Calculated properties

Within r2SCAN+rVV10, orthorhombic SnIn2MgN4(010) surface (Pmn21) (remark: on (010), O next to In, H to N) is found to have a dissociative chemisorption energy of H2O with neighbouring fragments, using the run's exchange-correlation functional of -2.39 eV.